DFT results

Within DFT-r2SCAN, AgRu3O12 in R3c, #161 is found to have an average Ag Bader charge of 1.00 e, an average Ru Bader charge of 2.37 e and an average O Bader charge of -0.68 e. Within DFT-HSE06, K2Zr(PO4)2 in P-3, #147 is found to have a calculated band gap of 6.58 eV.